First-principles data

amorphous Al2O3 with 7.2 OH per nm², reaction O-H* + SiMe2(nBu)(NMe2) → O-SiMe2(nBu)* + HNMe2 (SiMe2(nBu)(NMe2) = butyl(dimethylamino)dimethylsilane), 2.22 nm² cell, gas at 10 Pa by transition-state theory on HSE06-D3(BJ)//r2SCAN+rVV10 (remark: not checked against measurements; one patch of a glass that a learned potential made; the slab has a lower form) -> Arrhenius activation energy for desorption of the gaseous product at 250 °C 0.32 eV, log10 of the rate coefficient for desorption of the gaseous product in s⁻¹ at 250 °C 12.4
OH-terminated amorphous SiO₂ (4.1 OH nm⁻²), reaction OH* + CF3COOH → O2CCF3* + H2O, at a gas pressure of 10 Pa, in a 1.45 nm² simulation cell by transition-state theory on optB88-vdW//r2SCAN+rVV10 (remark: not checked against measurements; one patch of a glass that a learned potential made; the slab has a lower form) -> Arrhenius activation energy for desorption of the gaseous product at 250 °C 0.55 eV, log10 of the rate coefficient for desorption of the gaseous product in s⁻¹ at 250 °C 10.4
a-MoO₃ with 4.1 OH/nm² (Mo native oxide model), reaction O-H* + Hf(NMe2)4 → O-Hf(NMe2)3* + HNMe2 (Hf(NMe2)4 = tetrakis(dimethylamido)hafnium) at a full inhibitor layer of butanethiol (bound by BuSH + OH* → C4H9S* + H2O; 4.1 per nm²), less one molecule per cell,, at a gas pressure of 10 Pa, in a 1.46 nm² simulation cell by transition-state theory on HSE06-D3(BJ)//r2SCAN+rVV10 (remark: not checked against measurements; an upper limit; one patch of a glass that a learned potential made; with estimated vibrations) -> Arrhenius activation energy for desorption of the gaseous product at 250 °C 0.81 eV, log10 of the rate coefficient for desorption of the gaseous product in s⁻¹ at 250 °C 10.9, log10 of the reaction probability per surface collision at 250 °C 0.0
amorphous WO₃, OH coverage 4.1 nm⁻² (native WOx model), reaction O-H* + Hf(MeCp)2Me(OMe) → O-Hf(MeCp)2Me* + MeOH (Hf(MeCp)2Me(OMe) = methoxo(methyl)bis(methylcyclopentadienyl)hafnium), at a gas pressure of 10 Pa, in a 1.46 nm² simulation cell by transition-state theory on optB88-vdW//r2SCAN+rVV10 (remark: not checked against measurements; an upper limit; one patch of a glass that a learned potential made) -> Arrhenius activation energy for desorption of the gaseous product at 250 °C 0.48 eV, log10 of the rate coefficient for desorption of the gaseous product in s⁻¹ at 250 °C 12.7
OH-terminated amorphous TiO₂ (4.1 OH nm⁻²), reaction O-H* + Ru(EtCp)(dmpd) → O-Ru(EtCp)* + Hdmpd (Ru(EtCp)(dmpd) = (2,4-dimethylpentadienyl)(ethylcyclopentadienyl)ruthenium), at a gas pressure of 10 Pa, in a 1.46 nm² simulation cell by transition-state theory on optB88-vdW//r2SCAN+rVV10 (remark: not checked against measurements; one patch of a glass that a learned potential made) -> Arrhenius activation energy for desorption of the gaseous product at 250 °C 1.78 eV, log10 of the rate coefficient for desorption of the gaseous product in s⁻¹ at 250 °C 3.1
dimerized Si(100)-(2×1) surface saturated with one H atom per dimer atom, reaction Si-H* + Hf(MeCp)2Me2 → Si-Hf(MeCp)2Me* + CH4 (Hf(MeCp)2Me2 = dimethylbis(methylcyclopentadienyl)hafnium), at a gas pressure of 10 Pa, in a 1.18 nm² simulation cell by transition-state theory on HSE06-D3(BJ)//r2SCAN+rVV10 (remark: not checked against measurements) -> Arrhenius activation energy for desorption of the gaseous product at 250 °C 0.11 eV, log10 of the rate coefficient for desorption of the gaseous product in s⁻¹ at 250 °C 11.3
bare TiN(100), reaction [C6H6N]* + WCl5 → Cl* + [C6H6N]WCl4 at a full inhibitor layer of aniline (bound by aniline → C6H6N* + ½ H2; 4.5 per nm²), 1.78 nm² cell, gas at 10 Pa by transition-state theory on r2SCAN+rVV10 (remark: not checked against measurements; in the adsorbed product the ligand only bridges to the surface; the separated products may be too high; with estimated vibrations) -> Arrhenius activation energy for desorption of the gaseous product at 400 °C 1.19 eV, log10 of the product desorption prefactor in s⁻¹ (400 °C) 19.8, log10 of the rate coefficient for desorption of the gaseous product in s⁻¹ at 400 °C 10.9
amorphous Si₃N₄, surface groups: 4.3 NH₂/nm² + 4.3 NH/nm², reaction [CH3O3S]* + Ru(tmm)(CO)3 → [CH3O3S]Ru(tmm)(CO)2* + CO (Ru(tmm)(CO)3 = tricarbonyl(trimethylenemethane)ruthenium) at a full inhibitor layer of methanesulfonic acid (bound by MeSO3H + NH2* → CH3SO3* + NH3; 3.4 per nm²), at a gas pressure of 10 Pa, in a 1.16 nm² simulation cell by transition-state theory on rev-vdW-DF2//r2SCAN+rVV10 (remark: not checked against measurements; its edge-sharing tetrahedra may be unusually reactive; one patch of a glass that a learned potential made; the slab has a lower form; with estimated vibrations) -> Arrhenius activation energy for desorption of the gaseous product at 250 °C 0.10 eV, log10 of the rate coefficient for desorption of the gaseous product in s⁻¹ at 250 °C 12.6
amorphous HfO2 with 6.7 OH per nm², reaction [C6H6N]* + Hf(MeCp)2Me2 → Me* + [C6H6N]Hf(MeCp)2Me (Hf(MeCp)2Me2 = dimethylbis(methylcyclopentadienyl)hafnium) at a full inhibitor layer of aniline (bound by aniline + OH* → C6H6N* + H2O; 4.2 per nm²), less one molecule per cell,, 1.19 nm² cell, gas at 10 Pa by transition-state theory on rev-vdW-DF2//r2SCAN+rVV10 (remark: not checked against measurements; one patch of a glass that a learned potential made; with estimated vibrations) -> Arrhenius activation energy for desorption of the gaseous product at 250 °C 0.99 eV, log10 of the rate coefficient for desorption of the gaseous product in s⁻¹ at 250 °C 10.3
amorphous Ta2O5 with 4.7 OH per nm², reaction Mo(CO)6 → Mo(CO)5* + CO, 1.27 nm² cell, gas at 10 Pa by transition-state theory on r2SCAN+rVV10 (remark: not checked against measurements; one patch of a glass that a learned potential made; the slab has a lower form) -> Arrhenius activation energy for desorption of the gaseous product at 250 °C 0.21 eV, log10 of the product desorption prefactor in s⁻¹ (250 °C) 14.2, log10 of the rate coefficient for desorption of the gaseous product in s⁻¹ at 250 °C 12.2
bare Cu(111) surface, reaction [C4H9S]* + AlMe2(OiPr) → Me* + [C4H9S]AlMe(OiPr) (AlMe2(OiPr) = isopropoxodimethylaluminium) at a full inhibitor layer of butanethiol (bound by BuSH → C4H9S* + ½ H2; 6.1 per nm²), less one molecule per cell,, at a gas pressure of 10 Pa, in a 1.48 nm² simulation cell by transition-state theory on r2SCAN+rVV10 (remark: not checked against measurements; the separated products may be too high; with estimated vibrations) -> Arrhenius activation energy for desorption of the gaseous product at 250 °C 0.96 eV, log10 of the product desorption prefactor in s⁻¹ (250 °C) 19.5, log10 of the rate coefficient for desorption of the gaseous product in s⁻¹ at 250 °C 10.2
native copper oxide modeled as Cu₂O(100) with 5.6 bridging OH nm⁻², reaction O-H* + Ru(EtCp)(dmpd) → O-Ru(EtCp)* + Hdmpd (Ru(EtCp)(dmpd) = (2,4-dimethylpentadienyl)(ethylcyclopentadienyl)ruthenium), at a gas pressure of 10 Pa, in a 1.43 nm² simulation cell by transition-state theory on optB88-vdW//r2SCAN+rVV10 (remark: not checked against measurements) -> Arrhenius activation energy for desorption of the gaseous product at 250 °C 0.80 eV, log10 of the rate coefficient for desorption of the gaseous product in s⁻¹ at 250 °C 12.0